GGA-PBEsol run on tetragonal KLaTi2O6 [No. 121], (100) slab, thickness t = 8.2 Å finished: EA = 3.8 eV
revPBE+D3(BJ) run on GaAlP2 [P-4m2], Ge substituting for Ga, 1 in 8 (remark: doubtful: it includes the strain energy of another functional's geometry) finished: substitution energy = 1.7 eV
SevenNet-0 (machine-learned potential) run on hexagonal Zr4AlPb [No. 187] finished: bulk modulus K = 92 GPa
GGA-PBEsol run on trigonal ordered PbGe2.5Si2.5 [No. 156] finished: lattice parameter a = 4.079 Å, length of lattice vector c = 20.07 Å
r2SCAN+D3(BJ) run on monoclinic Zr3PtS4Te4 [No. 6], As dopant on a S site (site 1 of 4), 1/8 substitution finished: density of states N(E) averaged over approximately EF ± 0.4 eV = 0.245 states/eV per atom
GGA-PBE run on rhombohedral Mg2TiGeO6 [No. 146], neutral Mg-on-Ti antisite, 40 atoms/cell finished: mean radial displacement of the defect's first coordination shell (positive outward) = 0.086 Å, maximum host-atom displacement = 0.116 Å
DFT-LDA run on monoclinic In3Ga3SbAs5 [No. 8] finished: mixing enthalpy with respect to R3m InGaSb2 and R3m InGaAs2 = -4.935 meV per atom
GGA-PBE run on cubic MoRu [No. 221], (110) slab, thickness t = 13.2 Å (remark: doubtful: the cells may differ in a second way, such as a distortion that only some of them made, so their differences needn't come from the stated change) finished: density of states N(E) averaged over approximately EF ± 0.2 eV = 1.256 states/eV per atom
rSCAN run on monoclinic Mg2CdIn2SiO8 [No. 8] (remark: doubtful) finished: hole eff. mass (directional harmonic avg.) = 2.269 m_0
DFT-LDA run on cubic CsSbO3 [No. 221] finished: bulk modulus K = 141 GPa
r²SCAN run on triclinic Pb3SnTi2O9 [No. 1], neutral Pb vacancy (3-fold site), pure-element reservoirs, 45-atom supercell finished: E_form = 4.5 eV
SevenNet-0 (machine-learned potential) run on PbSO3 [P21/m], (010) surface, 8.1 Å film finished: surface energy γ = 0.3 J m-2
TPSS run on MoSi7C8 [R3m] finished: density of states N(E) averaged over approximately EF ± 0.4 eV = 0.121 states/eV per atom
optB88-vdW run on trigonal HfSTe [No. 156], As dopant on a S site, 1/9 substitution finished: density of states N(E) averaged over approximately EF ± 0.4 eV = 0.136 states/eV per atom
LAK run on monoclinic ordered In0.25Ga0.25Al0.5N [No. 8], (010) slab, thickness t = 8.1 Å (remark: doubtful: it includes the strain energy of another functional's geometry) finished: surface energy γ = 1.8 J m-2
DFT-LDA run on trigonal ordered GaTe0.5Se0.25S0.25 [No. 156], Ge dopant on a Ga site (site 1 of 4), 1/16 substitution (remark: doubtful: it includes the strain energy of another functional's geometry) finished: substitution energy = 1.4 eV
r2SCAN+rVV10 run on rhombohedral Pt3SSe5 [No. 146], Bi dopant on a Se site (site 2 of 3), x_Bi = 20% finished: density of states N(E) averaged over approximately EF ± 0.4 eV = 0.276 states/eV per atom
GGA-PBEsol run on tetragonal Na3AsSe4 [No. 114] finished: bulk modulus K = 22 GPa
r²SCAN run on triclinic ordered Mg0.4Cd0.4Hg0.2Te0.4Se0.6 [No. 1] finished: density = 5.255 g cm⁻³, ⟨dNN⟩ = 2.647 Å, lattice parameter a = 6.258 Å, cell length b = 7.630 Å, length of lattice vector c = 7.673 Å, mean bond length at the Te site for 4-fold coordination = 2.802 Å
LAK run on trigonal tungsten sulfoselenide [No. 164], 2D sheet, 1 layer thick (remark: doubtful) finished: EA = 3.2 eV
r²SCAN run on orthorhombic PdNiZn2 [No. 47], (110) slab, thickness t = 6.5 Å finished: work function φ = 4.7 eV
EAM (force field) run on cubic WAu [No. 221] finished: average volume per atom = 17 Å³ per atom
HSE06@PBE run on tetragonal tin disulfide [No. 122], (110) slab, thickness t = 13.6 Å finished: valence band maximum below the vacuum level = 7.3 eV [observed: SnS2 (P-3m1): ionisation energy = 6.44 eV (single crystal, 300 K, slight surface contamination, possible band bending, XPS)]
WC run on TiGeSb, slab cut parallel to the (100) plane, ~7 Å thick, outermost Sb replaced by Lu finished: density of states N(E) averaged over approximately EF ± 0.2 eV = 0.821 states/eV per atom, spin polarization around the Fermi energy = 15.77 %, maximum spin magnetic moment on a single atom = 0.396 μ_B